First-principles data

Crystal & Space group & Functional & E$_{form}$ [eV/atom] \\
\hline
monoclinic Sr$_{3}$YbNiO$_{6}$ & C2/c, No. 15 & r2SCAN+U & -2.75 \\